DFT results

adsorbed CH2N on Rh(111)
functional: rev-vdW-DF2
nearest-neighbour C_ads–Rh_surf distance: 2.19 Å
nearest-neighbour N_ads–Rh_surf distance: 1.99 Å
intramolecular C–H bond length of the adsorbed species: 1.09 Å
intramolecular C–N bond length of the adsorbed species: 1.36 Å